We ran r2SCAN meta-GGA on HfTiC (C2/m) (remark: metallic, and in good metals electrons carry most of the heat) and found that its ratio of bulk modulus to shear modulus is 2.09, its speed of sound (longitudinal) is 5.06 km/s, its S-wave velocity VS is 2.73 km/s, its average elastic wave velocity vm is 3.05 km/s, its T_Debye is 369 K and its minimum lattice thermal conductivity is 0.97 W/m-K.

When P3BrCl14 (I4/m) is calculated with r²SCAN+rVV10, the me* in the ab plane is 2.2 mₑ and the electron effective mass along [001] is 1.1 mₑ.